Calculated properties

Within rev-vdW-DF2 on r2SCAN+rVV10 geometries, the reaction W-O + H2O → W-OH + H-O of one molecule with one W-O bond in WO3 glass (attack on W bonded to 6 O, cleaving one typical 1.94 Å bond to O that bridges 2 W at 121°) (remark: barely checked against measurements; a learned potential made the glass; its cells are open ones, with large voids; probably about 0.2 eV too low, to judge by coupled cluster on molecules; the search is unsure in glasses with a metal; the highest of 2 saddles; a higher saddle may lie on the way) is found to have a transition-state energy (relative to the free gas and the empty glass) of 0.54 eV. Within rev-vdW-DF2, the decomposition CH3C(CH)CH2* → CH3CCH2* + CH* on CuAl(001) in its η2 phase (Al/Cu-terminated, axes b < c < a) is found to have a C-C distance in the transition state (breaking bond) of 2.20 Å, a magnitude of the transition state's imaginary frequency (rigid slab) of 384 cm-1, a net Bader charge on the adsorbate in the transition state of -2.59 e and a zero-point correction to the forward barrier of -0.10 eV. Within LAK on r2SCAN geometries, an In atom (with a share of the trapped electrons; neighbours O at 2.15, 2.24, 2.32 and 2.33 Å; nearest metal Zn at 2.67 Å; 1.89 Å from the defect) at an O vacancy with one H 3.7 Å away (charge -1; as H on metal; the missing O was bonded to 2 Ga and 1 Zn; the metals nearest to the vacant site are Zn at 1.4 Å, In at 1.9 Å, Zn at 2.3 Å, Ga at 3.0 Å and Zn at 3.3 Å) in In-Ga-Zn oxide (amorphous, 1:1:2 metal atomic ratio) (remark: such values missed their lab check, which had only other elements; a learned potential made the glass; metals trap two of the electrons, and in HSE06 such forms are almost never as stable as charge +1) is found to have a quadrupole coupling C_Q of ¹¹⁵In of -425 MHz and a field-gradient asymmetry η of 0.38. A Ga atom (with a share of the trapped electrons; neighbours O at 1.85, 1.88 and 1.90 Å; nearest metal Ga at 2.45 Å; 1.61 Å from the defect) at an O vacancy (charge 0; the missing O was bonded to 2 Ga and 1 Zn; nearest metals Ga at 1.6 Å, Ga at 1.6 Å, Zn at 2.3 Å, Ga at 2.9 Å and Ga at 3.2 Å) in a-Ga-Zn-O (cation ratio Ga:Zn = 5:1) was studied in DFT-r2SCAN (remark: a learned potential made the glass), where its gain of s electrons in the atom's sphere (relative to the same atom without the defect) equals 0.07. Within RPBE on r2SCAN geometries, interstitial Sn in ZrB2 in P6/mmm (remark: not checked against measurements; may not be converged with the cell's size; it pushes an atom of B off its site) is found to have a solution energy (against bulk Sn) of 11.73 eV. Within harmonic transition-state theory on rev-vdW-DF2, the reaction Ru(Me-amd)2(CO)2* → Ru(Me-amd)(CO)2* + Me-amd* on Ru(10-15) precovered with 17.7 Si per nm² (1.69 nm² cell, Me-amd: N,N'-dimethylacetamidinate) (remark: this method missed its lab check on clean surfaces' barriers; the surface itself rearranges; the layer is metastable; DFT didn't follow the whole path) is found to have a log10 of the forward rate constant in s⁻¹ (200 °C) of 8.7, a log10 of the forward rate constant in s⁻¹ (300 °C) of 9.2, a log10 of the forward rate constant in s⁻¹ (400 °C) of 9.6 and a log10 of the reaction probability per collision from the gas (300 °C) of 0.0. Within rev-vdW-DF2, atomic H adsorbed on Ir(111) precovered with 5.0 CH3C per nm² (1.61 nm² cell) is found to have a shortest bond from adsorbate H to surface Ir of 1.60 Å. Sc on Hf's site next to Sc on Hf's site in monoclinic HfO2 in P21/c (charge -1, spin 1/2, about C1 symmetry, nucleus: O with 3 Hf at 2.04 to 2.18 Å, 2.71 Å from the atom with the most spin) was studied in PBEsol on HSE06 geometries (remark: this charge is never the stable one), where its isotropic ¹⁷O hyperfine coupling a equals -7.26 MHz, its axial ¹⁷O hyperfine coupling b (A∥ = a + 2b) equals -11.7 MHz and its net spin on the atom (in its Voronoi cell) equals 0.074 electrons. The band of the symmetric C-H stretch of CH3 bonded to N (5 modes per cell) at the reacting site after the step La-O-H* + Hf(NMe2)4 → La-O-Hf(NMe2)3* + HNMe2 (earlier: LaCp3 binds at O-H and loses Cp as CpH, then H2O replaces the grafted group's Cp with OH, releasing CpH (twice)) on hydroxylated α-cristobalite SiO2(101) (single silanols, 4.9 OH/nm²) (simulation cell of 1.6 nm²) was studied in r2SCAN+rVV10 (remark: such values missed their lab check in r2SCAN+rVV10; other bonds also changed, which the equation doesn't show; the product may have lower forms), where its harmonic wavenumber of the band's lowest mode equals 2917 cm-1 and its harmonic wavenumber of the band's highest mode equals 2935 cm-1. N at a subsurface interstitial site of Si-terminated TaSi2(10-12) (N adlayer at 9.8 at./nm² (10 at./cell), most weakly held atom buried at its energetically preferred site 2.15–4.3 Å down, rest of the layer still on the surface) was studied in rev-vdW-DF2 (remark: this method missed its lab check on pure metals; the layer reconstructs the surface, and other reconstructions may be lower), where its energy relative to N on the surface equals 1.74 eV. gaseous Pd(OH)(hfac)⁺ (doublet, cation of: (hexafluoroacetylacetonato)(hydroxo)palladium) was studied in PBE0-D3(BJ)//ωB97X-D3(BJ), where its electronic energy of the quartet relative to the doublet equals 0.79 eV. An interstitial carbon atom in Al3Ni2 in No. 164 (another low-energy site, C next to 5 Al, host Ni displaced off lattice sites, 0.71 Å from the nearest ideal Ni site) was studied in DFT-r2SCAN (remark: not checked against measurements), where its relative energy (above r2SCAN's most stable site, which has C next to 1 Ni and 4 Al; without zero-point energy) equals 0.10 eV.